Task: estimate the MN15 result for wurtzite magnesium selenide (-2.25% axial strain in the [11-20] direction).
Answer: calculated Eg^dir 4.721 eV, energy relative to the unstrained structure 1.926 meV per atom and uniaxial stress (+ tensile, − compressive) -1.040 GPa
Experiment gives unstrained MgSe (zinc blende, F-43m) a band gap of 4.05 eV (300 K).

Task: estimate the LDA result for NbOI2 in C2/m (remark: doubtful: it includes the strain energy of another functional's geometry).
Answer: formation enthalpy -1.81 eV/atom

Q: What does HSE06 give for Li2CoCrO4 in No. 12 (+0.5% axial strain in the [001] direction)?
A: The calculated energy gap is 3.75 eV.

Task: estimate the HSE06 result for W2CrMo in P4/mmm.
Answer: calculated energy gap 0.00 eV

Task: estimate the MACE-MPA-0 (machine-learned potential) result for InNi4Ga3 in R-3m.
Answer: formation enthalpy -0.28 eV/atom

Task: estimate the r2SCAN result for BaBi2Ga2O7 in R32.
Answer: calculated energy gap 3.65 eV

Q: What does HSE06 give for a two-dimensional crystal of nickel oxide?
A: The net spin moment is 0.00 μ_B/atom.

Q: What does HSE06+D3 give for O2ClF in No. 9 (remark: doubtful: two programs disagree under rev-vdW-DF2)?
A: The cell parameter a is 8.857 angstrom, the b is 5.084 angstrom and the c-axis lattice parameter is 6.692 angstrom.

Q: What does rMGGAC give for Zr3NbAl2C2 in No. 164?
A: The average DOS within approximately ±0.4 eV of the Fermi level is 0.337 states/eV per atom.

Task: estimate the DD-RSH-CAM result for KLiZnTe2 in No. 119.
Answer: calculated Eg^dir 2.893 eV

Q: What does PET-OMAD-S (machine-learned potential) give for Ti4VIn3 in No. 139 (+2% axial strain in the [100] direction)?
A: The uniaxial stress (+ tensile, − compressive) is 0.563 GPa.

Task: estimate the HSE06 result for V4RhPt in No. 216.
Answer: calculated energy gap 0.00 eV

Task: estimate the HSE06 result for AuGa4Sb in No. 166.
Answer: softest optical mode frequency at q = 0 (negative if unstable) 23.55 cm-1

Task: estimate the PBEsol result for Sc2Au in No. 139.
Answer: calculated energy gap 0.00 eV

Q: What does r2SCAN+rVV10 give for CrMoCN in No. 156 (under biaxial strain of -1% in the (0001) plane)?
A: The average DOS within approximately ±0.2 eV of the Fermi level is 0.490 states/eV per atom, the Fermi-surface average of vF is 4.186 10⁵ m/s, the energy relative to the unstrained structure is 4.381 meV per atom and the average in-plane stress (σxx + σyy)/2 (tensile > 0) is -7.457 GPa.

Q: What does PET-OMAD-S+D3(BJ) (machine-learned potential) give for In2Al4As3P3 in No. 156?
A: The isotropic shear modulus μ (Hill approximation) is 32.85 GPa, the VRH Young's modulus is 85.78 GPa, the elastic constant C11 is 124.0 GPa, the elastic constant C12 is 52.13 GPa, the elastic constant C13 is 42.54 GPa and the elastic constant C33 is 139.5 GPa.

Task: estimate the r2SCAN result for Sc3N in No. 167 (under biaxial strain of -1% in the (10-10) plane).
Answer: c-axis lattice parameter 15.56 angstrom, density 3.434 g/cm3, mean nearest-neighbour (NN) spacing 2.237 angstrom, shortest N nearest-neighbour distance 2.231 angstrom, longest N bond length in the first coordination shell 2.254 angstrom and lattice strain Δd/d0 of the (10-10) planes 0.748 %

Task: estimate the TASK result for Na2LiSbTe4 in No. 82 (remark: doubtful).
Answer: CBM effective mass 0.63 m₀

Task: estimate the PBEsol result for Sc2Ti2BiSb in No. 65.
Answer: formation enthalpy -0.61 eV/atom

Task: estimate the r2SCAN result for Nb2VW3 in P4/mmm.
Answer: average DOS within approximately ±0.2 eV of the Fermi level 0.717 states/eV per atom

Q: What does DD-r2SCANH give for Ba2Lu2O5 in No. 123 (under an applied pressure of 20 GPa)?
A: The calculated Eg^dir is 4.396 eV.

Task: estimate the HSE06 result for silver tetracyanoborate in No. 215 (under an applied pressure of 1.5 GPa).
Answer: atomic volume 18.6 A^3/atom

Q: What does r2SCAN give for Sc6In2ON in P4/mmm?
A: The atomic volume is 17.7 A^3/atom.

Q: What does PBEsol give for ordered RuAs1.5P0.5 in No. 6?
A: The atomic volume is 16.0 A^3/atom.